Formula	Space group	Case	Method	Remark	Result	experiment
YSc7N8	Fm-3m, #225	neutral v_N (next to 5 Sc and 1 Y), 32-atom cell	r2SCAN meta-GGA	-	mean outward displacement of first-shell atoms from the defect site 0.067 angstrom; maximum displacement of a host atom from its unrelaxed position 0.075 angstrom	-
Y4SnSbSeS	P2/m, #10	-	PET-OMat-S (machine-learned potential)	-	V/N 26.4 Å3/atom	-
LiAlO2	I41/amd	-	SCAN+rVV10	doubtful: it includes the strain energy of another functional's geometry	E_f -3.08 eV per atom	LiAlO2 (phase not stated): formation enthalpy = -3.0799 eV/atom (298 K)
Y3CuAl3	P-1	neutral Cu vacancy, 28-atom cell, from the pure elements	r2SCAN meta-GGA	-	energy of formation 1.86 eV	-
Ti2Pt2Pd(100) surface	P4/mbm, #127	14.6 Å film	HSE06 hybrid DFT	doubtful: it includes the strain energy of another functional's geometry	surface energy σ 2.20 J m-2	-
Ni6Zn2N	Fm-3m, #225	-	r2SCAN+rVV10	doubtful: it includes the strain energy of another functional's geometry	E_f -0.19 eV per atom	-
CrNi4	I4/m	-	v2-sregTM	-	D(E) averaged from about 0.2 eV below to about 0.2 eV above EF 1.251 states/eV per atom	-
GeSi3(100) surface	P-4m2, #115	5.8 Å film, hydrogen-capped	r2SCAN meta-GGA	-	ionization potential 4.91 eV	-
CaPb4S5(001) surface	Immm, #71	10.4 Å film	LAK	doubtful: it includes the strain energy of another functional's geometry	surface energy σ 0.61 J m-2	-
Eu2Co3RuSi4	C222, #21	-	DFT (PBEsol)	-	bulk modulus K 128 GPa	-
CaZnSn	Pnma	-	DFT (PBEsol)	without LO-TO splitting	highest optical phonon frequency at Γ 209 cm-1	-
ZrTiSi(001) surface	I4/mmm, #139	7.3 Å film	HSE12s	doubtful: it includes the strain energy of another functional's geometry	surface energy σ 1.85 J m-2	-
BeHgS2(11-20) surface	R3m, #160	9.3 Å film	HSE12	-	ionization potential 6.42 eV	-
Cs2ReFBr5	I4mm	(100) surface, 7.5 Å film	HISS	not the ground state	maximum atom-resolved spin moment 1.729 Bohr magnetons	-
Ti5B6	Cmmm, #65	Mo_Ti (site 3 of 3), 1 in 20	r2SCAN meta-GGA	doubtful: the average over energy may be far from the value at the Fermi level itself, and can even change the other way	D(E) averaged from about 0.4 eV below to about 0.4 eV above EF 0.397 states/eV per atom	-
TiFe2Al5	I4/mmm	(100) surface, 7.8 Å film	HSE06 hybrid DFT	-	D(E) averaged from about 0.2 eV below to about 0.2 eV above EF 0.291 states/eV per atom; spin polarization near the Fermi level -3.87 %; maximum atom-resolved spin moment 2.879 Bohr magnetons	-